Simulation summary

Cu$_8$Rh (I4/mmm) by DFT-PBEsol → modulus of rigidity 59 GPa, elastic modulus 159 GPa
Mg3Nb6O11 (P-3m1) by DFT-r2SCAN → modulus of rigidity 95 GPa, elastic modulus 246 GPa
C$_5$H$_{11}$PN$_2$F$_4$ (P$\bar{1}$) by r²SCAN+rVV10 → modulus of rigidity 7 GPa, elastic modulus 19 GPa
ordered YTe$_{0.5}$Se$_{0.5}$ (R3m) by DFT-r2SCAN → modulus of rigidity 42 GPa, elastic modulus 106 GPa
thortveitite-type cadmium pyroarsenate by DFT-r2SCAN → modulus of rigidity 36 GPa, elastic modulus 96 GPa
Ge$_3$P$_4$ (P$\bar{4}$3m) by r²SCAN+rVV10 → modulus of rigidity 50 GPa, elastic modulus 119 GPa
germanium by r²SCAN+rVV10 → modulus of rigidity 55 GPa, elastic modulus 133 GPa [lab value: shear modulus 53.82 GPa (cubic, 298 K), Young's modulus 137.1 GPa (diamond, single crystal, in the (111) plane)]
Ba$_6$N$_3$Br$_2$F (C2/m) by DFT-r2SCAN → modulus of rigidity 15 GPa, elastic modulus 40 GPa
Cd3Al2Se6 (R3) by DFT-r2SCAN → modulus of rigidity 16 GPa, elastic modulus 42 GPa
Zn$_2$Na$_2$Si$_2$O$_7$ (Ama2) by DFT-r2SCAN → modulus of rigidity 41 GPa, elastic modulus 103 GPa
SnHgAg$_2$SeS$_3$ (Cm) by DFT-r2SCAN → modulus of rigidity 14 GPa, elastic modulus 37.7 GPa
V$_{25}$O$_{32}$ (C2) by DFT-r2SCAN → modulus of rigidity 76 GPa, elastic modulus 199 GPa
Be$_2$SrRb$_2$H$_8$ (R$\bar{3}$m) by DFT-r2SCAN → modulus of rigidity 13 GPa, elastic modulus 34 GPa
NaLi3(NH2)4 (I-4) by r²SCAN+rVV10 → modulus of rigidity 10 GPa, elastic modulus 26 GPa
VSrNaO$_4$ (Cmcm) by DFT-r2SCAN → modulus of rigidity 24 GPa, elastic modulus 63 GPa
Ba2V3O9 (P21) by DFT-r2SCAN → modulus of rigidity 31 GPa, elastic modulus 77 GPa